DFT results

When interstitial W in 4H-SiC (space group P63mc) (4H polytype, charge +3, spin 1/2, about Cs symmetry, nucleus: C with 4 Si at 1.83 to 1.90 Å, 3.94 Å from the atom with the most spin, mean of 2 alike) is calculated with HSE06, the smallest-magnitude principal component of the carbon-13 HFC tensor is 12.7 MHz, the middle principal component of the carbon-13 HFC tensor (ordered by magnitude) is 12.7 MHz, the ¹³C hyperfine tensor eigenvalue with the largest absolute value is 18.0 MHz and the core spin-polarisation contribution to the ¹³C Fermi contact term is -1.47 MHz.